formula, case, theory, remark, result
F adatom on hydroxylated monoclinic HfO2(001) with 7.6 bridging OH per nm², coverage of 0.95 × 10¹⁴ cm⁻², r²SCAN+rVV10, a bond of the surface opens, deformation energy of the surface 3.76 eV; interaction energy of the deformed adsorbate and surface -6.50 eV; nonlocal dispersion term of the adsorption energy -0.09 eV; zero-point energy change on adsorption 0.06 eV; highest harmonic wavenumber of the adsorbate 423 cm-1
Co(CO)3(NO) adsorbed on Ru(0001) bearing a monolayer H overlayer in fcc hollows, "adsorbed as the whole molecule, 0.99 per square nanometre", r²SCAN+rVV10, "at best metastable, as a reacted form is lower in r2SCAN+rVV10", deformation energy of the surface 0.00 eV; deformation energy of the adsorbate 0.00 eV; interaction energy of the deformed adsorbate and surface -0.49 eV; nonlocal dispersion term of the adsorption energy -0.39 eV
RuCp2 adsorbed on amorphous SiO2 with 4.1 F per nm², "adsorbed as the whole molecule, 0.69 per square nanometre", r²SCAN+rVV10, "one small patch, and a learned potential made the glass; the surface is metastable, as it has a lower form", deformation energy of the surface 0.01 eV; deformation energy of the adsorbate 0.01 eV; interaction energy of the deformed adsorbate and surface -0.62 eV; nonlocal dispersion term of the adsorption energy -0.48 eV
Si(OEt)4 adsorbed on bare Ir(111), "adsorbed as the whole molecule, 0.98 per square nanometre", r²SCAN+rVV10, -, deformation energy of the surface 0.05 eV; deformation energy of the adsorbate 0.29 eV; interaction energy of the deformed adsorbate and surface -1.99 eV; nonlocal dispersion term of the adsorption energy -1.19 eV
"B2H6 on Si0.5Ge0.5(100) where every dimer has OH on its Si atom and H on its Ge atom, these alternating sides along the row", "adsorbed as the whole molecule, 0.82 per square nanometre", r²SCAN+rVV10, one random arrangement of the alloy, deformation energy of the surface 0.03 eV; deformation energy of the adsorbate 0.00 eV; interaction energy of the deformed adsorbate and surface -0.32 eV; nonlocal dispersion term of the adsorption energy -0.17 eV
TiBr4 on an otherwise clean Rh(111) surface, "adsorbed as the whole molecule, 1.01 per square nanometre", r²SCAN+rVV10, "partly dissociated, with a bond stretched by over 18%", deformation energy of the surface 0.27 eV; deformation energy of the adsorbate 3.91 eV; interaction energy of the deformed adsorbate and surface -8.05 eV; nonlocal dispersion term of the adsorption energy -1.02 eV; zero-point energy change on adsorption 0.00 eV; highest harmonic wavenumber of the adsorbate 301 cm-1
adsorbed TiBr4 on a bare α-Al2O3 (0001) surface, "adsorbed as the whole molecule, 0.73 per square nanometre", r²SCAN+rVV10, "partly dissociated, with a bond stretched by over 18%", deformation energy of the surface 3.25 eV; deformation energy of the adsorbate 5.02 eV; interaction energy of the deformed adsorbate and surface -11.56 eV; nonlocal dispersion term of the adsorption energy -0.67 eV; zero-point energy change on adsorption 0.03 eV; highest harmonic wavenumber of the adsorbate 345 cm-1
H2S* on bixbyite In2O3(111) fluorinated to 10.1 F per nm², "adsorbed as the whole molecule, 0.56 per square nanometre", r²SCAN+rVV10, one of several forms of this termination; a bond of the surface opens, deformation energy of the surface 0.53 eV; deformation energy of the adsorbate 0.04 eV; interaction energy of the deformed adsorbate and surface -1.73 eV; nonlocal dispersion term of the adsorption energy -0.21 eV; zero-point energy change on adsorption 0.09 eV; highest harmonic wavenumber of the adsorbate 2612 cm-1
Mo(CO)6 adsorbed on a freestanding graphene sheet, "adsorbed as the whole molecule, 0.77 per square nanometre", r²SCAN+rVV10, -, deformation energy of the surface 0.00 eV; deformation energy of the adsorbate 0.01 eV; interaction energy of the deformed adsorbate and surface -0.42 eV; nonlocal dispersion term of the adsorption energy -0.30 eV
"SiMe3Cl adsorbed on Ge(100)-(2×1), with one Cl on each dimer atom", "coverage 0.78 per nm², intact", r²SCAN+rVV10, -, deformation energy of the surface 0.00 eV; deformation energy of the adsorbate 0.00 eV; interaction energy of the deformed adsorbate and surface -0.30 eV; nonlocal dispersion term of the adsorption energy -0.21 eV
HBr on β-Si3N4(0001) with surface coverages of 6.0 NH2/nm² and 6.0 NH/nm², "adsorbed as the whole molecule, 0.67 per square nanometre", r²SCAN+rVV10, "at best metastable, as a reacted form is lower in r2SCAN+rVV10", deformation energy of the surface 0.01 eV; deformation energy of the adsorbate 0.00 eV; interaction energy of the deformed adsorbate and surface -0.20 eV; nonlocal dispersion term of the adsorption energy -0.11 eV; zero-point energy change on adsorption 0.03 eV; highest harmonic wavenumber of the adsorbate 2598 cm-1
iPrOH adsorbed on bare MgO(100), "adsorbed as the whole molecule, 0.71 per square nanometre", r²SCAN+rVV10, -, deformation energy of the surface 0.10 eV; deformation energy of the adsorbate 0.04 eV; interaction energy of the deformed adsorbate and surface -0.96 eV; nonlocal dispersion term of the adsorption energy -0.22 eV
GaCl3/Si(100)-(2×1)-H (one H bonded to each dimer atom), "adsorbed as the whole molecule, 0.85 per square nanometre", r²SCAN+rVV10, "at best metastable, as a reacted form is lower in r2SCAN+rVV10", deformation energy of the surface 0.11 eV; deformation energy of the adsorbate 0.19 eV; interaction energy of the deformed adsorbate and surface -0.97 eV; nonlocal dispersion term of the adsorption energy -0.32 eV; zero-point energy change on adsorption 0.02 eV; highest harmonic wavenumber of the adsorbate 438 cm-1
"aniline adsorbed on fluorinated wurtzite ZnO(10-10), with 11.9 F per nm²", "adsorbed as the whole molecule, 0.75 per square nanometre", r²SCAN+rVV10, "the surface is metastable, as it has a lower form; a bond of the surface opens", deformation energy of the surface 0.89 eV; deformation energy of the adsorbate 0.10 eV; interaction energy of the deformed adsorbate and surface -2.32 eV; nonlocal dispersion term of the adsorption energy -0.29 eV
SiMe2(NMe2)2 adsorbed on bare β-Ga2O3(010), "adsorbed as the whole molecule, 0.73 per square nanometre", r²SCAN+rVV10, "the surface is metastable, as it has a lower form; at best metastable, as a reacted form is lower in r2SCAN+rVV10", deformation energy of the surface 0.85 eV; deformation energy of the adsorbate 0.94 eV; interaction energy of the deformed adsorbate and surface -4.52 eV; nonlocal dispersion term of the adsorption energy -0.72 eV
HF adsorbed on Co(0001) bearing a monolayer H overlayer in fcc hollows, "adsorbed as the whole molecule, 1.19 per square nanometre", r²SCAN+rVV10, -, deformation energy of the surface 0.00 eV; deformation energy of the adsorbate 0.01 eV; interaction energy of the deformed adsorbate and surface -0.16 eV; nonlocal dispersion term of the adsorption energy -0.06 eV; zero-point energy change on adsorption 0.01 eV; highest harmonic wavenumber of the adsorbate 3929 cm-1